DFT results

Q: What does WC give for tetragonal Cd₄SeSTe₂ (I-4, No. 82) (remark: doubtful: it includes the strain energy of another functional's geometry)?
A: The ΔH_mix relative to Cd₂SeTe (I-42d) and Cd₂STe (I-42d) is 0.643 meV per atom.